First-principles data

Ga$_{3}$La (space group P6$_{3}$/mmc, hexagonal), Pb$_{\mathrm{Ga}}$, 1 out of 18 / AM05 (remark: doubtful: it includes the strain energy of another functional's geometry) / substitution energy E$_{sub}$ 0.8 eV
Ca2Pt4Al3Si (space group P-4m2), Ga substituting for Al (5-fold site), 1 in 12 / DFT-PBEsol / substitution energy E$_{sub}$ 0.3 eV